DFT results

* GdKO2 (space group P63/mmc, No. 194): r²SCAN hole effective mass in the ab plane 2.8 m0, c-axis hole effective mass 33 m0
* UNiBaS4 (space group P-1, No. 2): r²SCAN hole mass 10° off the a-axis 1.0 m0, effective hole mass 5° away from the [01−1] direction 4.6 m0, effective hole mass 15° away from the [1−1−1] direction 23 m0
* MgSrRaP2 (space group Cmc21, No. 36): r²SCAN+rVV10 c-axis hole effective mass 0.39 m0, mh* along a 0.96 m0, hole effective mass along b 1.3 m0
* HfCu2Tl2S4 (space group C2/m, No. 12): r²SCAN hole effective mass along b 0.48 m0, mh* along a 1.7 m0, effective hole mass along the ab-plane normal 46 m0
* TaCrInO6 (space group P42nm, No. 102): r²SCAN+U hole effective mass in the ab plane 2.1 m0, c-axis hole effective mass 10 m0
* TaCa2N3 (space group Cmce, No. 64): r²SCAN mh* along a 0.36 m0, c-axis hole effective mass 1.4 m0, hole effective mass along b 24 m0
* C12H9ClN2S (space group P-1, No. 2): r²SCAN+rVV10 effective mass of holes at 26° to the ac-plane normal 4.4 m0, effective hole mass 6° away from the [1−11] direction 6.9 m0
* C9H7ClN2 (space group P-1): r²SCAN+rVV10 hole mass 13° off the a-axis 2.2 m0, valence-band hole effective mass at an angle of 14° to the reciprocal axis c* 4.3 m0, effective mass of holes at 22° to the ac-plane normal 15 m0